First-principles data

crystal; case; functional; remark; result
O₃ on the bare (111) surface of bixbyite In₂O₃; coverage 0.56 per nm², reacted: split into O2 (on In) and O (on In and O), 1 O-O bond opened; RPBE-D3//r²SCAN+rVV10; other products may be lower; reaction energy for chemisorption from the gas, with reaction at the surface (negative = exothermic) -0.58 eV
gaseous MoCl4(OtBu)⁻; triplet, anion of: (tert-butoxo)tetrachloromolybdenum; ωB97X-D3(BJ); -; "highest Hirshfeld spin population among the chlorine atoms 0.10; Hirshfeld spin density on the OtBu ligand 0.08"
wurtzite GaN; Si substituting for N (Si_N), total magnetic moment 1 μB for q = +2 and 2 μB for q = +1, metastable configuration at q = +1; DD-r²SCAN; "it has rearranged away from the named sites; one charge is never the lowest (negative U); the same atoms are lower as another defect"; "generalised configuration coordinate offset ΔQ between the +2 and +1 charge states 3.18 amu^½ Å; largest shift in atomic position between the relaxed +2 and +1 charge states 0.33 Å"
amorphous HfO2 with 6.7 OH per nm²; "reaction [C2H5O]* + Hf(OtBu)4 → OtBu* + [C2H5O]Hf(OtBu)3 (Hf(OtBu)4 = tetrakis(tert-butoxo)hafnium) at a full inhibitor layer of ethanol (bound by EtOH + OH* → C2H5O* + H2O; 5.9 per nm²), 1.19 nm² cell"; optB88-vdW//r²SCAN+rVV10; "not checked against measurements; in the adsorbed product the ligand only bridges to the surface; one patch of a glass that a learned potential made"; ΔE_r for forming the adsorbed products from the non-interacting reactants 1.12 eV